the decomposition of adsorbed Al(acac)(N(CH₃)₂)2 to adsorbed Al(N(CH₃)₂)2 and adsorbed acetylacetonate on the Al/Rh-terminated (110) surface of RhAl (acac: acetylacetonate) was studied in r2SCAN+rVV10//rev-vdW-DF2 (remark: this method puts whole depositions too far uphill), where its reaction energy (each species adsorbed separately) equals 0.58 eV. Within rev-vdW-DF2//r2SCAN+rVV10, the etch step *Al + *NH + HCl(g) + H2O(g) → *Al-Cl + *NH-H + H2O(g) (HCl splitting its H-Cl bond over Al and NH, with H2O as the proton's relay) on AlN(10-10) surface passivated with one fluorine atom on every top-layer aluminum and one hydrogen atom on every top-layer nitrogen (in-plane cell area of 0.93 nm²) (remark: not checked against measurements; other bonds change too) is found to have a reaction energy (from the separated reactants to the separated products, at the best site found) of 1.32 eV. The reaction aniline → NHPh* + H* (by N-H scission, opening one of the surface's Si-N bonds) on β-Si₃N₄(0001) with Cl and NH coverages of 6.0 and 6.0 nm⁻² (supercell area of 1.50 nm²) was studied in ωB97M-V//r2SCAN+rVV10 (remark: not checked against measurements), where its reaction energy (from the separated reactants to the adsorbed products) equals 0.88 eV. the reaction SiFI2* → SiI2* + F* on Si-terminated MnP-type RhSi(011) (axes b < a < c) was studied in RPBE//rev-vdW-DF2 (remark: not checked against measurements), where its reaction energy (each species adsorbed separately) equals -0.42 eV. the reaction Si2H6* → 2 SiH3* on Si-terminated CoSi2(111) precovered with 1.8 PF3 per nm² (A = 1.12 nm²) was studied in rev-vdW-DF2 (remark: not checked against measurements), where its reaction energy (each species adsorbed separately) equals -1.34 eV. Within RPBE//rev-vdW-DF2, the ring-opening step cyclo[CCHCHCHCH]* -> CHCHCHCHC* on the Ir(111) surface (remark: not checked against measurements) is found to have a reaction energy (each species adsorbed separately) of -0.75 eV. Within optB88-vdW//r2SCAN+rVV10, the reaction Mo(cht)(CO)3 → Mo(cht)(CO)2* + CO* (Mo(cht)(CO)3 = tricarbonyl(cycloheptatriene)molybdenum) at a full inhibitor layer of aniline (bound by aniline → C6H6N* + ½ H2; 2.6 per nm²) on bare Mo(110) (1.54 nm² cell) (remark: not checked against measurements) is found to have a reaction energy (from the separated reactants to the adsorbed products) of -0.24 eV. Within r2SCAN+rVV10, the reaction Si-N + H2 → Si-H + H-N of one molecule with one Si-N bond in Si₄₄N₆₂H₂₆ model of a-SiN:H with 20% hydrogen content (attack on Si bonded to 4 N, cleaving one typical 1.71 Å bond to N that links 3 Si, at 111° and 131° to that bond) (remark: this method missed its lab check on reaction energies; the glass is a bond-switching model; the attacked bond doesn't fully break) is found to have a reaction energy (from the free gas and the empty glass, negative if favourable) of 1.79 eV. Within rev-vdW-DF2//r2SCAN+rVV10, the reaction Mo(cht)(CO)3 → Mo(cht)(CO)2* + CO (Mo(cht)(CO)3 = tricarbonyl(cycloheptatriene)molybdenum) at a full inhibitor layer of ethanol (bound by EtOH + OH* → C2H5O* + H2O; 5.4 per nm²), less one molecule per cell, on amorphous Al₂O₃ with 7.2 OH/nm² (supercell area of 1.11 nm²) (remark: not checked against measurements; a spectator ligand has slipped on or left its metal; one patch of a glass that a learned potential made; the separated products may be too high; the slab has a lower form) is found to have a reaction energy (from the separated reactants to the separated products) of 1.86 eV. The ligand transfer F* + SiCl4 → Cl* + SiFCl3, which hands Cl to a top Hf atom (originally bonded to 5 F and 3 O; already with 2 Cl in place of as many F; already 2.8 Å from its original site) on m-HfO₂(-111) fluorinated to 18.3 F per nm² (cell area 1.31 nm²) was studied in rev-vdW-DF2//r2SCAN+rVV10 (remark: not checked against measurements; other bonds change too; the starting surface has a lower form; the surface is metastable, as it has a lower form), where its reaction energy (from the separated reactants to the separated products) equals -0.05 eV and its desorption energy of the gaseous product equals 0.71 eV. Within optB88-vdW//rev-vdW-DF2, the reaction Ru(Me-amd)(CO)* → Ru(CO)* + Me-amd* on Ru(0001) (Me-amd: N,N'-dimethylacetamidinate) (remark: this method puts whole depositions too far uphill) is found to have a reaction energy (each species adsorbed separately) of 0.31 eV. The reaction O-H* + MoCl5 → O-MoCl4* + HCl at a full inhibitor layer of 3-hexyne (bound by hexyne + H* → C6H11*; 2.7 per nm²) on amorphous MoO₃ with 4.1 × 10¹⁴ OH/cm² (model of Mo native oxide) (supercell area of 1.46 nm²) was studied in optB88-vdW//r2SCAN+rVV10 (remark: not checked against measurements; one patch of a glass that a learned potential made; the separated products may be too high), where its reaction energy (from the separated reactants to the separated products) equals 0.17 eV. The reaction Zr(NMe2)4 → C8H23N4Zr* + H* (by C-H scission, on the surface's metal atoms; Zr(NMe2)4 = tetrakis(dimethylamido)zirconium) at a full inhibitor layer of aniline (bound by aniline → C6H6N* + ½ H2; 4.5 per nm²) on pristine TiN(100) (supercell area of 1.78 nm²) was studied in rev-vdW-DF2//r2SCAN+rVV10 (remark: not checked against measurements), where its reaction energy (from the separated reactants to the adsorbed products) equals 1.86 eV. Within optB88-vdW//rev-vdW-DF2, the elementary step Zn(C₂H₅)F* + * → ZnF* + C₂H₅* on W(110) (remark: this method puts whole depositions too far uphill; an adsorbate has partly split) is found to have a reaction energy (each species adsorbed separately) of -0.45 eV. the dissociation of adsorbed H₂O₂ into adsorbed OOH and H on Rh(111) was studied in RPBE//rev-vdW-DF2 (remark: not checked against measurements; a bond is so stretched that an adsorbate may be little more than its pieces), where its reaction energy (each species adsorbed separately) equals -0.10 eV. Within rev-vdW-DF2//r2SCAN+rVV10, the reaction O-H* + MoCl5 → O-MoCl4* + HCl at a full inhibitor layer of tris(dimethylamino)(methyl)silane (bound by SiMe(NMe2)3 + H* → SiC5H15N2* + C2H7N; 1.4 per nm²) on amorphous SiO2 with 4.1 OH per nm² (1.45 nm² cell) (remark: not checked against measurements; one patch of a glass that a learned potential made; the slab has a lower form) is found to have a reaction energy (from the separated reactants to the separated products) of -0.07 eV. Within r2SCAN+rVV10, the etch step *NbF3 + *F → NbF4(g) (the Nb is an adatom, and takes F from the terrace) on Nb(110) with 3.3 F per nm² on its terrace (1.23 nm² cell) (remark: not checked against measurements; the initial surface has a lower form; the product is barely a minimum) is found to have a reaction energy (to the adsorbed products, before desorption) of 0.45 eV. Within RPBE//rev-vdW-DF2, the reaction SiH₂N(CH₃)₂(a) → SiHN(CH₃)₂(a) + H(a) on δ-Ni₂Si(100), Ni termination, b < a < c axis convention (remark: not checked against measurements) is found to have a reaction energy (each species adsorbed separately) of 0.19 eV. The reaction SiH2(g) → SiH2* (addition to dangling bonds; the Si atom bridges the two sites) at the two atoms of one dimer (bare Si and bare Si) on bare Si(001)-2×1 surface (surface supercell of 2.36 nm²) was studied in rev-vdW-DF2//r2SCAN+rVV10 (remark: not checked against measurements; a structure isn't fully relaxed), where its reaction energy (from the separated reactants to the product) equals -3.29 eV. Within r2SCAN+rVV10//rev-vdW-DF2, SiF₂I(a) → SiFI(a) + F(a) on the Si-terminated (112) face of the tetragonal polymorph of MoSi₂ (remark: not checked against measurements) is found to have a reaction energy (each species adsorbed separately) of -0.22 eV. WOCl₂(a) → WOCl(a) + Cl(a) on the Si-terminated (112) face of the tetragonal polymorph of WSi₂ was studied in rev-vdW-DF2 (remark: this method puts whole depositions too far uphill), where its reaction energy (each species adsorbed separately) equals -1.01 eV. Within RPBE//rev-vdW-DF2, the reaction SiH2OCH3* → SiHOCH3* + H* on Si-terminated ZrSi2(021) (axes c < a < b) (remark: not checked against measurements) is found to have a reaction energy (each species adsorbed separately) of 0.00 eV. Within HSE06-D3(BJ)//r2SCAN+rVV10, the reaction [C4H9S]* + MoCl5 → Cl* + [C4H9S]MoCl4 at a full inhibitor layer of butanethiol (bound by BuSH + OH* → C4H9S* + H2O; 3.0 per nm²) on hydroxylated monoclinic ZrO2(-111), with 4.5 bridging OH per nm² (1.33 nm² cell) (remark: not checked against measurements; in the adsorbed product the ligand only bridges to the surface) is found to have a reaction energy (from the separated reactants to the adsorbed products) of -2.45 eV. Within r2SCAN+rVV10//rev-vdW-DF2, the reaction Ta(N(CH3)2)2N* → Ta(N(CH3)2)2* + N* on N-terminated ε-TaN(10-11) (remark: this method puts whole depositions too far uphill) is found to have a reaction energy (each species adsorbed separately) of 1.38 eV.